Calculated properties

We ran MACE-MPA-0 (machine-learned potential) on Nb₃O₈Zr (space group I4̄2m, no. 121) (+0.75% biaxial strain in the (110) plane) (remark: doubtful: the cells may differ in a second way, such as a distortion that only some of them made, so their differences needn't come from the stated change) and found that its volume is 11 Å³ per atom.